{"formula": "Cs2Rb3Sc5O10", "sg": "C2/m", "xc": "r2SCAN+rVV10", "self-trapping energy of the hole polaron [eV]": 0.44, "STH level depth [eV]": 1.45}